Calculated properties

At the r2SCAN level, B2 VRu in Pm-3m (+2% biaxial strain in the (110) plane) shows a density of states within about 0.2 eV of the Fermi level of 1.613 states/eV per atom, a mean Fermi velocity of 3.017 10⁵ m/s, an energy relative to the unstrained cell of 12.53 meV/atom and a mean in-plane stress, positive in tension of 7.160 GPa. At the BEEF-vdW level, SnInSeS in R3m shows a density of states within about 0.2 eV of the Fermi level of 0.683 states/eV per atom and a mean Fermi velocity of 4.161 10⁵ m/s. According to r2SCAN, Pt2Ge3S2Se3 in R3m, No. 160 (pressure: 0.5 GPa) has a density of states within about 0.2 eV of the Fermi level of 0.309 states/eV per atom. At the HSE06 level, Ga2NAs in P3m1 (+1% biaxial strain in the (0001) plane) shows a density of states within about 0.2 eV of the Fermi level of 0.091 states/eV per atom, an energy relative to the unstrained cell of 2.134 meV/atom and a mean in-plane stress, positive in tension of 2.033 GPa. At the r2SCAN level, Zn2LaInSi in I4mm, No. 107 shows a density of states within about 0.2 eV of the Fermi level of 0.309 states/eV per atom, a Drude plasma energy (mean over directions) of 3.621 eV, a Drude plasma energy (in the basal plane) of 4.053 eV, a Drude plasma energy (along c) of 2.548 eV, a resistivity times mean free path, ρλ (mean over directions) of 26.33 10⁻¹⁶ Ω m² and a resistivity times mean free path, ρλ (in the basal plane) of 21.70 10⁻¹⁶ Ω m². At the LDA level, ZrAuMg4 in P6/mmm, No. 191 shows a density of states within about 0.2 eV of the Fermi level of 0.467 states/eV per atom. At the HSE06+D3(BJ) level, Hf3S2Se3Te in P3m1, No. 156 (-2.4% (0001) biaxial strain, out-of-plane dimension fixed) shows a density of states within about 0.2 eV of the Fermi level of 0.140 states/eV per atom, an energy relative to the unstrained cell of 12.82 meV/atom and a mean in-plane stress, positive in tension of -3.525 GPa. At the BEEF-vdW level, SrMgSn2Al in I-4m2, No. 119 shows a density of states within about 0.2 eV of the Fermi level of 0.337 states/eV per atom, a Drude plasma energy (mean over directions) of 4.181 eV, a Drude plasma energy (in the basal plane) of 3.257 eV, a Drude plasma energy (along c) of 5.588 eV, a resistivity times mean free path, ρλ (mean over directions) of 23.30 10⁻¹⁶ Ω m² and a resistivity times mean free path, ρλ (in the basal plane) of 34.58 10⁻¹⁶ Ω m². According to r2SCAN, φ-AgIn2 in I4/mcm has a density of states within about 0.2 eV of the Fermi level of 0.381 states/eV per atom. According to WC+SOC, hcp gold in P63/mmc, No. 194 has a density of states within about 0.2 eV of the Fermi level of 0.323 states/eV per atom and a mean Fermi velocity of 11.81 10⁵ m/s. According to LDA, ZrRuIrSi2 in I-4m2, No. 119 (same cell size and shape as ZrRuCoSi2) has a density of states within about 0.2 eV of the Fermi level of 0.465 states/eV per atom. According to AM05, CsCl-type ruthenium monosilicide ([110]–[001] shear strain: +2.25%) has a density of states within about 0.2 eV of the Fermi level of 0.107 states/eV per atom, an energy relative to the unstrained cell of 1.846 meV/atom and a shear stress of 2.214 GPa. At the LDA level, HfPdNi2Ge2 in P4mm, No. 99 shows a density of states within about 0.2 eV of the Fermi level of 0.996 states/eV per atom. According to r2SCAN, Ge3Si3C2 in Pmm2, No. 25 (pressure: 4.5 GPa) has a density of states within about 0.2 eV of the Fermi level of 0.025 states/eV per atom. At the PBEsol level, NbW2Mo5 in I4/mmm, No. 139 shows a density of states within about 0.2 eV of the Fermi level of 0.526 states/eV per atom, a shear modulus (Hill average) of 116.2 GPa, a Young's modulus (Hill average) of 306.3 GPa, an elastic constant C11 of 484.3 GPa, an elastic constant C12 of 175.8 GPa and an elastic constant C13 of 177.9 GPa. According to LDA, HfSnSe4 in P2/m has a density of states within about 0.2 eV of the Fermi level of 0.258 states/eV per atom. At the PBEsol level, ZnV2Ga4 in I4/mmm, No. 139 (same cell size and shape as MgV2Ga4) shows a density of states within about 0.2 eV of the Fermi level of 0.486 states/eV per atom. At the N12-SX level, MgYIr4 in F-43m, No. 216 shows a density of states within about 0.2 eV of the Fermi level of 0.619 states/eV per atom. At the SCAN level, MoPd4 in I4/m, No. 87 (+3% biaxial strain parallel to (001)) shows a density of states within about 0.2 eV of the Fermi level of 0.746 states/eV per atom. According to PBEsol, TiNbGaAl in Pmmm (+1% biaxial strain in the (100) plane) has a density of states within about 0.2 eV of the Fermi level of 0.535 states/eV per atom, a mean Fermi velocity of 4.991 10⁵ m/s, an energy relative to the unstrained cell of 0.905 meV/atom and a mean in-plane stress, positive in tension of 1.083 GPa. According to r2SCAN, Sn3Ge5 in P-4m2, No. 115 (-0.75% biaxial strain parallel to (110)) has a density of states within about 0.2 eV of the Fermi level of 0.028 states/eV per atom, an energy relative to the unstrained cell of 0.989 meV/atom and a mean in-plane stress, positive in tension of -0.784 GPa. At the HSE06 level, hexagonal tungsten mononitride in P-6m2, No. 187 shows a density of states within about 0.2 eV of the Fermi level of 0.425 states/eV per atom and a mean Fermi velocity of 8.491 10⁵ m/s. At the PBEsol level, HfV3P2 in I4mm, No. 107 shows a density of states within about 0.2 eV of the Fermi level of 0.799 states/eV per atom. At the r2SCAN level, ScZrSnN in P-6m2, No. 187 shows a density of states within about 0.2 eV of the Fermi level of 0.344 states/eV per atom.